Computed values

TiSnPtSe6 [P312]
functional: rVV10
remark: doubtful: it relaxed to a cell whose proportions differ from the given one's by over 8%
energy of formation: -0.5 eV per atom

Sn3Si2Ge [Imm2], (001) in-plane biaxial strain of -1%
functional: PET-OMat-S+D3(BJ) (machine-learned potential)
volume: 27 Å³ per atom

Hf2CuIr [Fm-3m]
functional: PBEsol
remark: without LO-TO splitting
top optical phonon: 144 cm⁻¹

NiAuIn [F-43m]
functional: PET-OMat-S (machine-learned potential)
volume: 19 Å³ per atom